Computed values

formula; space group; case; method; remark; result
C; Fd-3m; cleavage on the (110) plane, with a stepped cut in a cell of 2.52 × 7.12 Å; r2SCAN meta-GGA; not checked against measurements; relaxed cleavage energy (sum over both faces, most stable structure found in r2SCAN) 9.75 J/m2
β-Si3N4; -; C(N)-Ge(Si) pair, charge -1, on the N site with 3 Si at 1.73 to 1.74 Å, atom: C with 2 Si at 1.73 Å and 1 Ge at 1.80 Å, part of the defect; HSE06 ΔSCF on r2SCAN geometries; such values missed their lab check; C 1s XPS chemical shift vs. C on the Si site (q = 0) -8.91 eV
aqueous oxidation of the Ge-Si bond of GeH-Si at a corner of a ten-atom cage cut from silicon and capped with H, as on a (111) face, with Si elsewhere (a cluster model of SiGe) by HO2⁻; -; 3 further explicit waters, etchant at 1 mol/L, multistep oxidation; PBE0-D3(BJ)/SMD//B3LYP-D4; "this method missed its lab check; the change with temperature is unreliable; ωB97M-V's barriers for Ge and SiGe are far above those from measured etch rates"; log₁₀(k_TST/s⁻¹) per bond (80 °C, [etchant] = 1 M) 4.7
a-In–Ga–Zn–O with cation ratio In:Ga:Zn = 1:3:2; -; "Zn atom (bonded to 3 O; to 4 O without the defect; 3.48 Å from the defect) at interstitial H (charge -1; as a hydroxyl; nearest metals Ga at 2.4 Å, Ga at 2.5 Å, Ga at 2.5 Å, Ga at 2.7 Å and In at 3.3 Å)"; r2SCAN meta-GGA; "such values missed their lab check; a learned potential made the glass; it may ionize in a larger cell; metals trap two of the electrons, and in HSE06 such forms are almost never as stable as charge +1"; "⁶⁷Zn NMR quadrupolar coupling parameter C_Q 43.0 MHz; electric-field-gradient (EFG) asymmetry η 0.60"
HfSi; Pnma; interstitial Si; r2SCAN + transition-state theory with r2SCAN vibrations; this method missed its lab check on diffusion in compounds; lg D of the migrating defect in the [010] direction (b axis), D in cm² s⁻¹, 300 °C -16.3
reaction CHFClI(g) + e⁻ → CHClI(g) + F⁻(g); -; -; PBE0-D3(BJ)//ωB97X-D3(BJ); not checked against measurements; thermodynamic threshold energy at 0 K 1.18 eV
wurtzite AlN; P63mc; Ti on Al's site next to interstitial H, charge 0, Cs symmetry, local vibrational mode: the 3rd highest of 3; r2SCAN meta-GGA; -; "change in harmonic wavenumber upon deuteration at the defect's H site -331.8 1/cm; ratio of harmonic wavenumbers before and after replacing the H atom in the defect with deuterium 1.357"
isolated slab with 8 metal-atom layers built from bulk ferroelectric Pca21 HfO2 in the (101) orientation; -; polar axis c, with 2 H2O taken up on each face and 1 × (H⁺ taken off on the positive face and H⁺ added on the negative face) per 36 Å² cell; r2SCAN+rVV10; not checked against measurements; "effective CN in cation plane 7, counted from the surface toward which the polarization points 6.9; effective CN in cation plane 8, counted from the surface toward which the polarization points 6.3"
LaBr⁺ formation from gas-phase LaBr2 (e⁻ + LaBr2 → LaBr⁺ + Br + 2e⁻); -; -; PBE0-D3(BJ)//ωB97X-D3(BJ); not checked against measurements; thermodynamic threshold energy at 0 K 10.23 eV
decomposition of adsorbed MoH(CO) to adsorbed MoH and adsorbed CO on the Mo(110) surface; -; -; harmonic transition-state theory on RPBE//rev-vdW-DF2; -; "log10 of the rate constant of the forward reaction in s⁻¹ at 200 °C 7.8; log10 of the rate constant of the forward reaction in s⁻¹ at 300 °C 8.8; log10 of the rate constant of the forward reaction in s⁻¹ at 400 °C 9.4; log10 of the reverse rate coefficient in s⁻¹ per surface site at 300 °C, for unit coverages of the reacting species 12.1"
gas-phase reaction ZrCl3 → ZrCl2 + Cl; -; -; r2SCAN-D4//PBE0-D3(BJ); "not checked against measurements; a ground state's spin is unsure"; 298 K enthalpy of reaction 513.8 kJ mol⁻¹
the intermediate in the aqueous cleavage of the Zr-N bond of Zr(OH)3-NH2 (a cluster model of the oxidised surface of a nitride of Zr) by HF; -; "3 further explicit waters, etchant at 1 mol/L, a path on which the metal first binds the new group; at this point: with the bond whole and a new group other than water on the metal"; B3LYP-D4/C-PCM; -; "Zr–N_LG distance (LG: leaving group) 2.407 Å; Zr–F distance to the incoming group 2.029 Å; angle θ between the newly formed bond and the bond to the leaving group (LG) 82 deg"
bare Ru(0001); -; "tricarbonyl(trimethylenemethane)ruthenium adsorbed on a full inhibitor layer of HCOOH (bound by HCOOH → CHO2* + ½ H2; 7.6 per nm²), less one molecule per cell,, 1.57 nm² cell"; transition-state theory on optB88-vdW//r2SCAN+rVV10; "not checked against measurements; the inhibitors move aside, over an unknown barrier; with estimated vibrations"; "Arrhenius Ea for molecular desorption at 250 °C 0.80 eV; log10 of the molecular desorption rate constant in s⁻¹ at 150 °C 8.6; log10 of the molecular desorption rate constant in s⁻¹ at 250 °C 10.5; log10 of the molecular desorption rate constant in s⁻¹ at 350 °C 11.7"
reaction Ti(N(CH3)2)2CpN* + H* → Ti(N(CH3)2)CpN* + HN(CH3)2* on N/Ti-terminated TiN(100); -; -; rev-vdW-DF2; this method missed its lab check; transition-state energy relative to the separately adsorbed reactants 0.88 eV
a-In–Ga–Zn–O with cation ratio In:Ga:Zn = 5:1:3; -; "Zn atom (bonded to 4 O; 3.90 Å from the defect) at an O vacancy holding two H (charge +2; as one H on metal and a hydroxyl; the missing O was bonded to 3 In and 1 Zn; nearest metals In at 2.0 Å, In at 2.5 Å, In at 2.6 Å, Zn at 2.6 Å and In at 3.6 Å)"; r2SCAN meta-GGA; "not checked against measurements; a learned potential made the glass; without the cell's charged background, about 0.2 eV higher per unit of positive charge; with the core hole its sign may differ"; "initial-state Zn 1s core-level binding energy shift relative to the Zn average in the defect-free film 0.14 eV; initial-state Zn 1s core-level binding energy shift relative to the same atom in the defect-free structure 0.06 eV"
gaseous AlCl(NMe3); -; name: chloro(trimethylamine)aluminium; ωB97M-V without VV10//ωB97X-D3(BJ); not checked against measurements; rotationally averaged electronic polarisability in the static limit 15.7 Å^3